Calculated properties

The reaction SiH2I2 → SiH2I* + I* at a full inhibitor layer of aniline (bound by aniline → C6H6N* + ½ H2; 2.7 per nm²), less one molecule per cell, on pristine W(110) (1.48 nm² cell, gas at 10 Pa) was studied in transition-state theory on rev-vdW-DF2//r2SCAN+rVV10 (remark: not checked against measurements; an upper limit; its electronic state is in doubt; with estimated vibrations), where its log10 of the net rate per site in s⁻¹, ignoring competing reactions (250 °C) equals 4.1, its log10 of the net rate per site in s⁻¹, ignoring competing reactions (400 °C) equals 4.1 and its log10 of the net rate per site in s⁻¹, ignoring competing reactions (550 °C) equals 4.0.
The reaction O-H* + MoO2Cl2 → O-MoO2Cl* + HCl at a full inhibitor layer of (dimethylamino)trimethylsilane (bound by SiMe3(NMe2) + H* → SiC3H9* + C2H7N; 3.1 per nm²) on hydroxylated (-111) surface of monoclinic HfO₂ with terminal and bridging OH coverages of 2.3 and 2.3 nm⁻², respectively (1.31 nm² cell, gas at 10 Pa) was studied in transition-state theory on optB88-vdW//r2SCAN+rVV10 (remark: not checked against measurements; from a constrained structure, not a true saddle; the products lie above the transition state; with estimated vibrations), where its log10 of the net rate per site in s⁻¹, ignoring competing reactions (250 °C) equals -11.4, its log10 of the net rate per site in s⁻¹, ignoring competing reactions (400 °C) equals -8.7 and its log10 of the net rate per site in s⁻¹, ignoring competing reactions (550 °C) equals -7.0.